Computed values

Neutral Va_Zr (site 1 of 2) in ZrS₂ (C2/m) (36-atom cell) was studied in DFT-HSE06, where its calculated maximum gap around the Fermi energy equals 2.037 eV and its calculated energy gap between occupied and unoccupied states equals 2.037 eV. As measured, undoped ZrS2 (phase not stated) has a band gap of 1.68 eV (single crystal, 298 K, indirect, E perpendicular to c, optical transmission). Sr₂GeO₄ (P2₁/m) was studied in DD-RSH-CAM, where its calculated maximum gap around the Fermi energy equals 7.210 eV and its calculated energy gap between occupied and unoccupied states equals 7.210 eV. Neutral Va_Be in BeH₂ (I4̄2d) (48-atom cell) was studied in Hartree-Fock, where its calculated maximum gap around the Fermi energy equals 12.36 eV and its calculated energy gap between occupied and unoccupied states equals 12.36 eV. In_Tl (site 1 of 2) in KNaTl₂Br₄ (P2/m) (1 in 8) was studied in DFT-PBEsol, where its calculated maximum gap around the Fermi energy equals 2.712 eV and its calculated energy gap between occupied and unoccupied states equals 2.712 eV. Ni_Zn in stannite Cu₂ZnSiTe₄ (I4̄2m) (1 in 4) was studied in DFT-HSE06 (remark: doubtful: the moment doesn't fit the electron count, so bands are partly filled on this k-mesh), where its calculated maximum gap around the Fermi energy equals 0.654 eV, its calculated energy gap between occupied and unoccupied states equals 0.000 eV, its net μ_spin per cell equals 1.5 μB and its maximum atom-resolved spin moment equals 1.012 μB. When undoped Cu2ZnSiTe4 (tetragonal, I-42m) is measured, the band gap is 1.47 eV. Within rVV10, CrO₂F₂ (P2₁/c) (remark: doubtful: a label or description may not fit the structure that was computed) is found to have a calculated maximum gap around the Fermi energy of 2.587 eV and a calculated energy gap between occupied and unoccupied states of 2.587 eV. Neutral Siᵢ in LaSi₂TaO₈ (I4̄) (24-atom cell) was studied in DFT-PBEsol, where its calculated maximum gap around the Fermi energy equals 1.795 eV and its calculated energy gap between occupied and unoccupied states equals 0.431 eV. Cd₃AsCl₂Br (Pm) was studied in DFT-HSE06, where its calculated maximum gap around the Fermi energy equals 1.661 eV and its calculated energy gap between occupied and unoccupied states equals 1.661 eV.